Computed values

α-cristobalite SiO$_{2}$(101) surface with 4.9 single silanols/nm², etch step (*CH2)SiF(CH3)2 + HF(g) + H2O(g) → *CH3 + H2O(g) + SiF2(CH3)2(g) (HF breaking the last Si-C back bond, with H2O as the proton's relay), 1.63 nm² cell
functional: r2SCAN+rVV10
zero-point vibrational energy (ZPVE) correction to the barrier height from the adsorbed state: -0.08 eV
ΔZPE (separated reactants → TS): 0.11 eV
zero-point correction ΔE$_{ZPE}$ to the adsorption energy of the co-adsorbed reactant pair: 0.19 eV
ΔE$_{ZPE}$ (separated reactants → separated products): 0.07 eV